Calculated properties

When orthorhombic CaGa2Sr in Amm2 is calculated with DFT (r2SCAN) (remark: doubtful: it includes the strain energy of another functional's geometry), the E_f is -0.5 eV atom⁻¹. We ran HSE06+D3(BJ) on trigonal Pt4Se10Sn in P-3m1 and found that its E_f is -0.5 eV atom⁻¹. We ran hybrid DFT (HSE06) on tetragonal CaGePRh2 in I4mm (remark: doubtful: it includes the strain energy of another functional's geometry) and found that its E_f is -1.1 eV atom⁻¹. When rhombohedral AgAsO3 in R-3 is calculated with hybrid DFT (HSE06) (remark: doubtful: it includes the strain energy of another functional's geometry), the E_f is -0.9 eV atom⁻¹. When CdZnSiGeAs4 in I-4 is calculated with DFT-PBEsol, the E_f is -0.1 eV atom⁻¹. We ran hybrid DFT (HSE06) on monoclinic Se3Ta2 in P2_1/m (remark: doubtful: it includes the strain energy of another functional's geometry) and found that its E_f is -0.9 eV atom⁻¹. When AgGaO2 in I-42d is calculated with SevenNet-l3i5 (machine-learned potential), the E_f is -1.2 eV atom⁻¹. We ran DFT-PBEsol on Pt2Pd12CdAg in I4/mmm and found that its E_f is -0.1 eV atom⁻¹.